Computed values

* radium indium telluride (RaIn₂Te₄) (No. 66): hybrid DFT (HSE06) computed minimum direct band gap 2.20 eV
* K2CuGaAs2 (Ibam): r2SCAN+rVV10 average volume per atom 26 Å³/atom